First-principles data

[LDA] Hf4SSe7 [P3m1, no. 156], +2% biaxial strain in the (0001) plane: volume = 24 Å³/atom
[HSE06] WS2, sheet, +3% biaxial strain in its plane: electron affinity = 4.2 eV